DFT results

## GaTlO2 [Ima2, No. 46], Pb on the Tl site (Pb_Tl), 1 in every 8 substituted
HSE06 results
computed widest gap near the Fermi level: 3.021 eV
computed gap between filled and empty levels: 0.000 eV

## Sr3Cu9Al2 [C2/m], Fe substituting for Cu (4-fold site), 1 in 18
HSE06 results
density of states within about 0.4 eV of the Fermi level: 0.369 states/eV per atom
spin polarisation near the Fermi level: -0.97 %
largest spin moment on one atom: 3.104 μB

## orthorhombic BeSiN2 (010), film thickness 14.4 Å
HSE12s results
electron affinity: 2.37 eV

## Co8Ir (001) [I4/mmm, No. 139], film thickness 3.5 Å
HSE06 results
remark: doubtful: the cells may be in different spin or electronic states, so their differences needn't come from the stated change
density of states within about 0.2 eV of the Fermi level: 0.178 states/eV per atom
spin polarisation near the Fermi level: -20.67 %
largest spin moment on one atom: 2.236 μB

## AlPd3Pt4 [C2/m, No. 12]
optB88-vdW results
density of states within about 0.4 eV of the Fermi level: 0.941 states/eV per atom

## Ta4AlC3 [P63/mmc], Na substituting for Ta (3-fold site), 12.5% Na
WC results
density of states within about 0.4 eV of the Fermi level: 0.300 states/eV per atom

## 3R-AlCuO2, Rh on the Al site (Rh_Al), 1 in every 7 substituted
r2SCAN+D3(BJ)-ATM results
computed widest gap near the Fermi level: 2.186 eV
computed gap between filled and empty levels: 2.186 eV

## Cu7Ag2 [R-3, No. 148]
PBEsol results
volume: 12.6 Å³ per atom

## GaCu2Ti (110) [Fm-3m, No. 225], film thickness 4.2 Å
r2SCAN results
density of states within about 0.2 eV of the Fermi level: 0.849 states/eV per atom

## B3PAsSb (010) [Cm, No. 8], film thickness 5.1 Å
r2SCAN results
mean distance to the nearest neighbour: 2.001 Å
distance between the film's outermost nuclei: 4.005 Å
shortest distance between two atoms: 1.900 Å

## Al3IrHf3Si2 (10-10) [P-62m, No. 189], film thickness 5.7 Å
PBEsol results
work function: 3.62 eV

## Co14FeGe [P4/mmm, No. 123], neutral Co monovacancy (V_Co) (site 2 of 5), supercell of 32 atoms
HSE06 results
net spin moment of the cell: 56.69 μB
largest spin moment on one atom: 3.340 μB

## Z phase (CrNbN), W on the Cr site (W_Cr), 1 in every 8 substituted
optB88-vdW results
remark: doubtful: it includes the strain energy of another functional's geometry
substitution energy: 0.13 eV

## Mg2CdN2 [I4/mmm], (110) surface, 6.6 Å film
HSE03 results
remark: doubtful: this k-mesh is coarse for a metal
electron affinity: 3.42 eV

## Zr2ZnGa3 [R-3m]
MGGAC results
density of states within about 0.4 eV of the Fermi level: 0.437 states/eV per atom

## Mg5IrPt4 [P4/mmm], neutral Ir vacancy, 40-atom cell, from the pure elements
r2SCAN results
defect formation energy: 0.55 eV

## AlPdPt2 [P4/mbm, No. 127], neutral Pd monovacancy (V_Pd), supercell of 32 atoms
r2SCAN+SOC results
density of states within about 0.4 eV of the Fermi level: 0.530 states/eV per atom

## SnGe2SiSe8 [P-4]
HSE06 results
computed widest gap near the Fermi level: 2.682 eV
computed gap between filled and empty levels: 2.682 eV

## SnIrS4 [P2/m, No. 10], isolated sheet, 2 layers thick
HSE06+D3(BJ) results
remark: doubtful: the cells may differ in a second way, such as a distortion that only some of them made, so their differences needn't come from the stated change
computed band gap: 1.12 eV

## Zn2Ba2O2SeTe [P3m1, No. 156], As on the Se site (As_Se), 1 in every 4 substituted
PET-OMat-S (machine-learned potential) results
substitution energy: 1.43 eV

## UCoGe [Pnma], (010) surface, 8.7 Å film
BEEF-vdW results
density of states within about 0.2 eV of the Fermi level: 1.487 states/eV per atom
spin polarisation near the Fermi level: 53.33 %
largest spin moment on one atom: 1.750 μB

## GaY2La3Se4 [Cm, No. 8]
N12 results
density of states within about 0.4 eV of the Fermi level: 0.543 states/eV per atom

## Sn2SrSe3 [Pmc21, No. 26]
PBEsol results
shear modulus (Hill average): 18.94 GPa
Young's modulus (Hill average): 49.07 GPa
Poisson's ratio (Hill average): 0.295
longitudinal speed of sound in a polycrystal: 3.385 km/s
transverse speed of sound in a polycrystal: 1.825 km/s

## Bi4Ni4TiZrMg2 [I-4, No. 82]
HSE06 results
energy of formation: -0.45 eV per atom

## Ta3VPt4 [Fmm2]
r2SCAN results
density of states within about 0.4 eV of the Fermi level: 0.579 states/eV per atom
spin polarisation near the Fermi level: -19.85 %
largest spin moment on one atom: 1.516 μB
energy of mixing from VPt and TaPt in the Pmma structure: -31.65 meV/atom

## ordered MgAs1.75P0.25 [P1, No. 1]
vdW-DF-cx results
hole mass (harmonic mean over directions): 0.844 m_e

## γ′-Co3Nb
r2SCAN results
lattice constant a: 3.601 Å
density: 9.594 g/cm³
mean distance to the nearest neighbour: 2.546 Å
mean distance from Nb to its 12 nearest neighbours: 2.546 Å

## Cu3Ti5 [P4/mmm, No. 123], Nb on the Ti site (Nb_Ti) (site 2 of 3), 1 in every 20 substituted
r2SCAN results
substitution energy: 0.37 eV

## Ga2Zn2Pt2Sc [R-3m, No. 166], neutral Zn on the Sc site (Zn_Sc), 28-atom supercell, referenced to the pure elements
MACE-MPA-0 (machine-learned potential) results
defect formation energy: 2.00 eV

## Ca3SiO [Imma, No. 74], Cr on the Ca site (Cr_Ca) (11-fold site), 1 in every 18 substituted
r2SCAN results
lattice constant a: 6.623 Å
lattice constant b: 9.221 Å
lattice constant c: 6.660 Å
mean distance from the doped site to its 2 nearest neighbours: 2.140 Å
change in volume per atom: -1.935 %

## Al3CuP2Se2 [P-4m2, No. 115], S on the P site (S_P), 1 in every 8 substituted
r2SCAN results
lattice constant a: 3.896 Å
lattice constant c: 11.05 Å
mean distance from the doped site to its 4 nearest neighbours: 2.434 Å
change in volume per atom: -0.436 %

## Cu3La2Si (10-10) [P63/mmc, No. 194], film thickness 4.8 Å
vdW-DF-cx results
density of states within about 0.2 eV of the Fermi level: 1.020 states/eV per atom